Crystal	Symmetry	Case	Method	Remark	Seebeck coefficient at 600 K (doping 1e+18 per cm³) [μV/K]	Seebeck coefficient at 600 K (doping 1e+19 per cm³) [μV/K]	Seebeck coefficient at 600 K (doping 1e+20 per cm³) [μV/K]	Seebeck coefficient at 600 K (doping 1e+21 per cm³) [μV/K]
BaSr3Ge2	Pmc21	holes	r2SCAN + spin-orbit coupling	The undoped crystal's own electrons and holes change the coefficient by 10 μV/K or more up to 10¹⁸ per cm³ at 600 K and up to 10¹⁹ at 900 K, and the second set's often at heavier doping and lower temperature too. Those values, of which some even have their sign reversed, hang on the gap, and on giving electrons and holes the same relaxation time. r2SCAN usually makes a gap too narrow. HSE06 gives these bands a gap of 0.54 eV	162	324	160	73